Simulation summary

cubic nickel disilicide (Fm3̄m), suspended 1.66 nm diameter [100]-oriented nanowire, wire stoichiometry Ni₃₀Si₆₀, 90 atoms in the 1D unit cell, temperature 300 K, axial current flow / RPBE on rescaled r²SCAN geometries (remark: not checked against measurements; the k-mesh may miscount a channel) / ballistic conductance at E − E_F = -0.2 eV 11.3 G₀ / ballistic conductance at E − E_F = -0.1 eV 9.83 G₀ / ballistic conductance at E − E_F = +0.1 eV 9.82 G₀ / ballistic conductance at E − E_F = +0.2 eV 9.98 G₀
cubic rhodium aluminide (Pm3̄m), suspended 1.2 nm diameter [110]-oriented nanowire, wire stoichiometry Al₁₈Rh₁₈, 36 atoms in the 1D unit cell, temperature 300 K, axial current flow / r2SCAN (remark: not checked against measurements; a slightly lower magnetic state may exist) / ballistic conductance G_b 9.86 G₀ / G_ballistic/A 0.677 ×10¹⁵ S/m² / per-area ballistic conductance ratio (G/A)/(G/A)_bulk 1.65 / σ/σ_bulk in the constant relaxation time approximation with τ = τ_bulk 1.02
orthorhombic platinum monosilicide (Pnma), suspended 0.46 nm diameter [010]-oriented nanowire, wire stoichiometry Pt₂Si₂, 4 atoms in the 1D unit cell, temperature 300 K, axial current flow / PBEsol + non-self-consistent spin-orbit coupling on rescaled r²SCAN geometries (remark: not checked against measurements; the relaxation wasn't fully converged; functionals differ widely on its moments; its moments gain little, and may vanish with more k-points) / ballistic conductance at E − E_F = -0.2 eV 3.27 G₀ / ballistic conductance at E − E_F = -0.1 eV 3.98 G₀ / ballistic conductance at E − E_F = +0.1 eV 4.91 G₀ / ballistic conductance at E − E_F = +0.2 eV 4.40 G₀
MoP (P-6m2), free-standing 0.76 nm diameter [0001] nanowire, 10 atoms per repeat, as Mo5P5, 300 K, current along the wire / r2SCAN (remark: not checked against measurements; magnetic here, unlike the bulk, perhaps spuriously; functionals differ widely on its moments; another spin state competes) / ballistic conductance G_b 3.36 G₀ / G_ballistic/A 0.574 ×10¹⁵ S/m² / per-area ballistic conductance ratio (G/A)/(G/A)_bulk 0.781 / σ/σ_bulk in the constant relaxation time approximation with τ = τ_bulk 0.576 / relative contribution of the majority spin channel to the total ballistic conductance 55 %